First-principles data

MACE-MPA-0 (machine-learned potential) run on Cr3Si-type PtV₃ finished: enthalpy of formation = -0.43 eV atom⁻¹
PET-MAD-S 1.6 (machine-learned potential) run on cesium cadmium thallium fluoride (CsCdTlF₄) (space group I4mm) finished: enthalpy of formation = -2.47 eV atom⁻¹